Calculated properties

Zr2N2Te (P-3m1, no. 164) was studied in r²SCAN, where its formation energy from the elements equals -1.65 eV per atom. Within r²SCAN, Cu3Ge (tricopper germanide) (P6_3/mmc, no. 194) is found to have a mean linear thermal expansion coefficient at 300 K within the full quasi-harmonic approximation (r2SCAN) of 21.8 ×10⁻⁶ K⁻¹ and a proportion of the positive part of the thermal expansion coefficient α at 300 K cancelled by phonons with Grüneisen parameter γ < 0, from the r2SCAN functional of 0.00 %.